amorphous-phase Al2O3, reaction Al-O + H2S → Al-SH + H-O of one molecule with one Al-O bond, post-reaction configuration for one typical 1.77 Å bond, original first shell of the attacked Al: 5 O, of the leaving O: 3 Al at 127° and 130° to the bond
functional: r²SCAN+rVV10
remark: a learned potential made the glass; other bonds change too; the molecule falls apart with no barrier; the attacked bond doesn't fully break
d(Al–O) between the attacked and leaving atoms: 2.00 Å
separation between the Al under attack and the incoming molecule's S: 2.39 Å
S(molecule)–H(transferred) distance: 3.43 Å
distance between the leaving O and the transferred H: 0.98 Å

amorphous-phase Al3O3N, reaction Al-O + H2O → Al-OH + H-O of one molecule with one Al-O bond, at one 1.79 Å bond picked as typical, with the attacked Al bonded to 2 O and 2 N, and the leaving O to 3 Al at angles of 89° and 131° to the bond, at the transition state
functional: r²SCAN+rVV10
remark: a learned potential made the glass; the attacked bond doesn't fully break
d(Al–O) between the attacked and leaving atoms: 2.34 Å
separation between the Al under attack and the incoming molecule's O: 1.85 Å
O(molecule)–H(transferred) distance: 1.03 Å
distance between the leaving O and the transferred H: 1.43 Å

amorphous-phase Zr2Al2O7, reaction Al-O + NH3 → Al-NH2 + H-O of one molecule with one Al-O bond, at one 1.85 Å bond picked for a low transition state, with the attacked Al bonded to 5 O, and the leaving O to 1 Al and 3 Zr at angles of 91°, 101° and 110° to the bond, with the molecule beside it, before it reacts
functional: r²SCAN+rVV10
remark: a learned potential made the glass
d(Al–O) between the attacked and leaving atoms: 1.87 Å
separation between the Al under attack and the incoming molecule's N: 2.08 Å
N(molecule)–H(transferred) distance: 1.03 Å
distance between the leaving O and the transferred H: 2.36 Å

amorphous-phase HfAl2O5, reaction Al-O + NH3 → Al-NH2 + H-O of one molecule with one Al-O bond, at one 1.79 Å bond picked as typical, with the attacked Al bonded to 4 O, and the leaving O to 1 Al and 2 Hf at angles of 120° and 128° to the bond, at the transition state
functional: r²SCAN+rVV10
remark: a learned potential made the glass; other bonds change too; the attacked bond doesn't fully break; a higher saddle may lie on the way
d(Al–O) between the attacked and leaving atoms: 1.95 Å
separation between the Al under attack and the incoming molecule's N: 2.09 Å
N(molecule)–H(transferred) distance: 1.64 Å
distance between the leaving O and the transferred H: 1.00 Å

amorphous-phase MgAl2O4, reaction Al-O + H2O → Al-OH + H-O of one molecule with one Al-O bond, at one 1.84 Å bond picked for a low transition state, with the attacked Al bonded to 5 O, and the leaving O to 2 Al and 1 Mg at angles of 94° and 141° to the bond, in the product
functional: r²SCAN+rVV10
remark: a learned potential made the glass; other bonds change too
d(Al–O) between the attacked and leaving atoms: 2.40 Å
separation between the Al under attack and the incoming molecule's O: 1.79 Å
O(molecule)–H(transferred) distance: 3.75 Å
distance between the leaving O and the transferred H: 0.99 Å

amorphous-phase Al2SiO5, reaction Al-O + H2O → Al-OH + H-O of one molecule with one Al-O bond, at one 1.87 Å bond picked as typical, with the attacked Al bonded to 5 O, and the leaving O to 4 Al at angles of 84°, 123° and 138° to the bond, in the product
functional: r²SCAN+rVV10
remark: a learned potential made the glass; other bonds change too
d(Al–O) between the attacked and leaving atoms: 3.07 Å
separation between the Al under attack and the incoming molecule's O: 1.86 Å
O(molecule)–H(transferred) distance: 3.25 Å
distance between the leaving O and the transferred H: 0.98 Å